formula  space group  case  method  remark  E_form [eV]
Hg3Zn5S6Se2  P3m1, No. 156  neutral Se-site vacancy (V_{Se}) (site 1 of 2), relative to the pure elements, supercell of 48 atoms  MACE-MPA-0 (machine-learned potential)  -  0.7
TaNbN  P-3m1  neutral Nb interstitial, 24-atom cell, from the pure elements  HSE06  doubtful: it includes the strain energy of another functional's geometry  9.2
copper chromium sulfide CuCrS2  R3m, No. 160  neutral Cr-on-Cu antisite (Cr_{Cu}), relative to the pure elements, supercell of 28 atoms  PET-OMat-S (machine-learned potential)  -  0.6
Sc3SiSe2  C2/c  neutral Sc vacancy (site 2 of 2), 36-atom cell, from the pure elements  PET-OMAD-S (machine-learned potential)  -  3.2
magnesium cadmium zinc selenide MgCdZnSe3  P63mc, No. 186  neutral H in an interstitial position (H_{i}), relative to the pure elements, supercell of 36 atoms  HSE06  doubtful: it includes the strain energy of another functional's geometry  2.5
Zr8In2C3N3  P-3m1, No. 164  neutral In-site vacancy (V_{In}), relative to the pure elements, supercell of 48 atoms  MACE-MPA-0 (machine-learned potential)  -  1.9
Sn2PtS4Se2  -  neutral Se-site vacancy (V_{Se}) (next to 1 Pt and 2 Sn) in a sheet, relative to the pure elements, supercell of 27 atoms  PET-OMat-S (machine-learned potential)  -  1.4
In2GaBAs4  Pmm2  neutral Ga-on-B antisite, 32-atom cell, from the pure elements  BEEF-vdW  doubtful: it includes the strain energy of another functional's geometry  -1.6
SrCaGa4O8  Imm2  neutral Sr-on-Ga antisite, 28-atom cell, from the pure elements  r2SCAN  -  1.8
intermetallic Mg3ScZn8  P3m1, No. 156  neutral Mg-site vacancy (V_{Mg}) (next to 4 Mg and 12 Zn), relative to the pure elements, supercell of 36 atoms  PBEsol  -  1.2
calcium gold zinc germanide CaAuZn2Ge  I4mm, No. 107  neutral Au-site vacancy (V_{Au}), relative to the pure elements, supercell of 25 atoms  PET-OMAD-S (machine-learned potential)  -  1.7
La8GeSe7  I4/mmm, No. 139  neutral La-site vacancy (V_{La}) (site 3 of 3), relative to the pure elements, supercell of 32 atoms  SG4  doubtful: it includes the strain energy of another functional's geometry  3.2
Sc3InAl2N6  P2/m  neutral N vacancy (next to 4 Al and 2 Sc), 24-atom cell, from the pure elements  r2SCAN  -  4.1
intermetallic Sr2Ag3AlSn4  P-4m2, No. 115  neutral Ag-site vacancy (V_{Ag}) (5-fold site), relative to the pure elements, supercell of 30 atoms  PBEsol  -  0.5
zirconium zinc oxide Zr4ZnO2  P21/m, No. 11  neutral Zn-site vacancy (V_{Zn}), relative to the pure elements, supercell of 28 atoms  r2SCAN+D3(BJ)-ATM  -  1.5
Y8P4Se3  C2/m, No. 12  neutral P-site vacancy (V_{P}) (site 2 of 3), relative to the pure elements, supercell of 30 atoms  r2SCAN  -  4.4
CaMn2NAs  Cmcm, No. 63  neutral Mn-on-Ca antisite (Mn_{Ca}), relative to the pure elements, supercell of 30 atoms  r2SCAN  -  3.0
SnSTe  C2  neutral S vacancy (site 2 of 2), 24-atom cell, from the pure elements  r2SCAN  -  1.1
Y2ScGa6  P-31m  neutral Sc vacancy, 54-atom cell, from the pure elements  PBEsol  doubtful  2.7
intermetallic Ta13Nb3  Amm2, No. 38  neutral Nb-site vacancy (V_{Nb}) (next to 2 Nb and 6 Ta), supercell of 32 atoms, under tantalum-rich conditions  PBEsol  -  3.0
Ga5Al3As2Sb6  Pm, No. 6  neutral Sb-site vacancy (V_{Sb}) (site 6 of 6), relative to the pure elements, supercell of 32 atoms  PET-MAD-S 1.6+D3(BJ) (machine-learned potential)  -  3.4
mercury manganese fluoride HgMnF6  R-3, No. 148  neutral F-site vacancy (V_{F}), relative to the pure elements, supercell of 32 atoms  r2SCAN+rVV10  -  3.1
TiMoSe3Te  P3m1, No. 156  neutral Te-on-Se antisite (Te_{Se}) (site 3 of 3), relative to the pure elements, supercell of 24 atoms  rVV10  -  0.7
intermetallic RuIr3  P4/mmm, No. 123  neutral Ru-site vacancy (V_{Ru}), supercell of 32 atoms, under iridium-rich conditions  LDA  doubtful: it includes the strain energy of another functional's geometry  3.3